First-principles data

a-InGaZnO (In:Ga:Zn = 2:1:2), O atom (bonded to 1 In, 2 Ga and 1 Zn; 2.97 Å from the defect) at an O vacancy holding two H (charge 0; as two H on metals; the missing O was bonded to 1 In, 1 Ga and 1 Zn; nearest metals Ga at 1.7 Å, Zn at 2.1 Å, In at 2.2 Å, Zn at 3.4 Å and Ga at 3.5 Å) by LAK on r2SCAN geometries (remark: such values missed their lab check; a learned potential made the glass) -> C_Q(¹⁷O) -2.31 MHz
a-InGaZnO (In:Ga:Zn = 1:4:1), O atom (bonded to 2 In, 1 Ga and 1 Zn; 2.73 Å from the defect) at interstitial H (charge +1; as a hydroxyl; nearest metals Ga at 2.4 Å, Zn at 2.5 Å, In at 2.6 Å, In at 2.8 Å and Zn at 3.4 Å) by LAK on r2SCAN geometries (remark: such values missed their lab check; a learned potential made the glass) -> C_Q(¹⁷O) 1.20 MHz
amorphous indium-gallium oxide (1:5 In:Ga), O atom (bonded to 2 In and 2 Ga at 1.89 to 2.57 Å), defect-free, quenched sample 7 by r2SCAN with semicore states (remark: such values missed their lab check; a learned potential made the glass) -> C_Q(¹⁷O) -4.95 MHz
amorphous gallium-zinc oxide (5:1 Ga:Zn), O atom (bonded to 3 Ga at 1.82 to 2.01 Å), defect-free, quenched sample 3 by LAK on r2SCAN geometries (remark: such values missed their lab check; a learned potential made the glass) -> C_Q(¹⁷O) 6.36 MHz
amorphous indium-gallium oxide (1:2 In:Ga), O atom (bonded to 3 Ga; 3.90 Å from the defect) at an O vacancy holding one H (charge -1; as H on metal; the missing O was bonded to 3 Ga; nearest metals Ga at 1.6 Å, Ga at 2.1 Å, Ga at 2.9 Å, In at 3.1 Å and In at 3.4 Å) by DFT (r2SCAN) (remark: such values missed their lab check; a learned potential made the glass; metals trap two of the electrons, and in HSE06 such forms are almost never as stable as charge +1; includes a lasting rearrangement of the glass) -> C_Q(¹⁷O) 5.49 MHz, asymmetry parameter η of the electric field gradient tensor 0.59
amorphous indium-zinc oxide (1:2 In:Zn), O atom (bonded to 4 Zn at 1.92 to 1.98 Å), defect-free, quenched sample 3 by LAK on r2SCAN geometries (remark: such values missed their lab check; a learned potential made the glass) -> C_Q(¹⁷O) -3.22 MHz
amorphous indium-zinc oxide (2:1 In:Zn), O atom (bonded to 4 In; to 3 In without the defect; 2.63 Å from the defect) at an O vacancy holding two H (charge +2; as one H on metal and a hydroxyl; the missing O was bonded to 3 In and 1 Zn; nearest metals In at 2.1 Å, In at 2.1 Å, In at 2.6 Å, Zn at 2.9 Å and In at 3.2 Å) by LAK on r2SCAN geometries (remark: such values missed their lab check; a learned potential made the glass) -> C_Q(¹⁷O) 3.41 MHz
amorphous indium-gallium oxide (2:1 In:Ga), O atom (bonded to 3 In; 2.95 Å from the defect) at an O vacancy holding one H (charge +1; as H on metal; the missing O was bonded to 2 In and 1 Ga; nearest metals Ga at 1.9 Å, In at 2.1 Å, In at 2.7 Å, In at 3.3 Å and In at 3.5 Å) by LAK on r2SCAN geometries (remark: such values missed their lab check; a learned potential made the glass) -> C_Q(¹⁷O) 5.32 MHz
a-InGaZnO (In:Ga:Zn = 2:1:3), O atom (bonded to 1 In, 1 Ga and 2 Zn; 2.50 Å from the defect) at an O vacancy with one H 2.6 Å away (charge -1; as H on metal; the missing O was bonded to 3 In and 1 Zn; the metals nearest to the vacant site are In at 1.8 Å, Zn at 2.3 Å, In at 2.3 Å, In at 2.6 Å and Zn at 2.8 Å) by LAK on r2SCAN geometries (remark: such values missed their lab check; a learned potential made the glass; it may ionize in a larger cell; metals trap two of the electrons, and in HSE06 such forms are almost never as stable as charge +1) -> C_Q(¹⁷O) -2.76 MHz
amorphous indium-zinc oxide (1:1 In:Zn), O atom (bonded to 1 In and 4 Zn at 2.04 to 2.21 Å), defect-free, quenched sample 5 by LAK on r2SCAN geometries (remark: such values missed their lab check; a learned potential made the glass) -> C_Q(¹⁷O) 1.22 MHz
a-InGaZnO (In:Ga:Zn = 3:2:1), O atom (bonded to 3 In and 1 Zn; to 3 In without the defect; 2.27 Å from the defect) at interstitial H (charge -1; as a hydroxyl; nearest metals Zn at 2.4 Å, Zn at 2.6 Å, Ga at 2.7 Å, In at 2.7 Å and In at 3.0 Å) by LAK on r2SCAN geometries (remark: such values missed their lab check; a learned potential made the glass; metals trap two of the electrons, and in HSE06 such forms are almost never as stable as charge +1; includes a lasting rearrangement of the glass; the sign means little, as η is near 1) -> C_Q(¹⁷O) -2.02 MHz
a-InGaZnO (In:Ga:Zn = 2:3:1), O atom (bonded to 2 In and 1 Ga; to 3 In and 1 Ga without the defect; 2.73 Å from the defect) at an O vacancy (charge 0; the missing O was bonded to 1 In and 2 Ga; nearest metals In at 1.3 Å, Ga at 1.8 Å, Ga at 2.4 Å, In at 3.3 Å and Zn at 3.5 Å) by LAK on r2SCAN geometries (remark: such values missed their lab check; a learned potential made the glass) -> C_Q(¹⁷O) 4.27 MHz
amorphous indium-zinc oxide (1:5 In:Zn), O atom (bonded to 1 In and 3 Zn; 3.21 Å from the defect) at an O vacancy holding two H (charge +2; as one H on metal and a hydroxyl; the missing O was bonded to 4 Zn; nearest metals Zn at 1.9 Å, Zn at 2.0 Å, Zn at 2.2 Å, Zn at 2.4 Å and Zn at 2.7 Å) by LAK on r2SCAN geometries (remark: such values missed their lab check; a learned potential made the glass) -> C_Q(¹⁷O) -1.70 MHz
amorphous gallium-zinc oxide (2:1 Ga:Zn), O atom (bonded to 2 Ga and 1 Zn; 3.23 Å from the defect) at an O vacancy (charge 0; the missing O was bonded to 2 Ga and 1 Zn; nearest metals Zn at 1.5 Å, Ga at 1.6 Å, Ga at 1.8 Å, Ga at 3.1 Å and Ga at 3.3 Å) by LAK on r2SCAN geometries (remark: such values missed their lab check; a learned potential made the glass) -> C_Q(¹⁷O) 4.61 MHz
amorphous indium-gallium oxide (1:1 In:Ga), O atom (bonded to 2 In and 2 Ga; 2.74 Å from the defect) at interstitial H (charge -1; as a hydroxyl; nearest metals Ga at 2.3 Å, Ga at 2.6 Å, In at 2.6 Å, Ga at 2.6 Å and In at 2.7 Å) by DFT (r2SCAN) (remark: such values missed their lab check; a learned potential made the glass; metals trap two of the electrons, and in HSE06 such forms are almost never as stable as charge +1; includes a lasting rearrangement of the glass) -> C_Q(¹⁷O) -1.88 MHz, asymmetry parameter η of the electric field gradient tensor 0.07
amorphous Ga-Zn oxide (Ga:Zn = 1:1), O atom (bonded to 2 Ga and 1 Zn; 3.40 Å from the defect) at interstitial H (charge +1; as a hydroxyl; nearest metals Ga at 2.4 Å, Zn at 2.6 Å, Ga at 2.7 Å, Zn at 2.9 Å and Ga at 3.1 Å) by HSE06 on r2SCAN geometries (remark: such values missed their lab check; a learned potential made the glass) -> C_Q(¹⁷O) 5.60 MHz
amorphous Ga-Zn oxide (Ga:Zn = 1:5), O atom (bonded to 1 Ga and 3 Zn; 3.57 Å from the defect) at an O vacancy holding one H (charge -1; as H on metal; the missing O was bonded to 2 Ga and 1 Zn; nearest metals Ga at 1.6 Å, Zn at 2.0 Å, Ga at 2.9 Å, Zn at 3.0 Å and Zn at 3.3 Å) by DFT (r2SCAN) (remark: such values missed their lab check; a learned potential made the glass; metals trap two of the electrons, and in HSE06 such forms are almost never as stable as charge +1) -> C_Q(¹⁷O) -2.79 MHz, asymmetry parameter η of the electric field gradient tensor 0.60
amorphous In2O3, O atom (bonded to 4 In at 2.00 to 2.53 Å), defect-free, quenched sample 6 by LAK on r2SCAN geometries (remark: such values missed their lab check; a learned potential made the glass) -> C_Q(¹⁷O) 3.49 MHz
amorphous gallium-zinc oxide (1:2 Ga:Zn), O atom (bonded to 1 Ga and 2 Zn; to 2 Ga and 1 Zn without the defect; 3.77 Å from the defect) at interstitial H (charge -1; as a hydroxyl; nearest metals Zn at 2.2 Å, Zn at 2.4 Å, Zn at 2.4 Å, Zn at 2.5 Å and Zn at 2.6 Å) by HSE06 on r2SCAN geometries (remark: such values missed their lab check; a learned potential made the glass; metals trap two of the electrons, and in HSE06 such forms are almost never as stable as charge +1; includes a lasting rearrangement of the glass; the sign means little, as η is near 1) -> C_Q(¹⁷O) -4.27 MHz